Calculated properties

c-BN, Zn on B's site, charge +1, 2 unpaired electrons
functional: DFT-r2SCAN
remark: rough, as its spin state depends on the k-points; sensitive to a small gap between the defect's levels
k$_{stretch}$(Zn–N) for the nearest N: 21.2 eV/Å²
bond-stretching force constant between zinc and each of its 2nd to 4th closest nitrogen atoms: 14.4 eV/Å²